Simulation summary

Calculations on the (1 1 0) face of full-Heusler VMn<sub>2</sub>Al (film 6.2 angstroms in thickness) with LDA (remark: doubtful) yield a work function Φ of 4.81 eV.
Calculations on a neutral sulfur-on-selenium antisite (SSe) in a sheet of NbSSe (36-site supercell) with PBEsol (remark: doubtful) yield a work function Φ of 5.72 eV.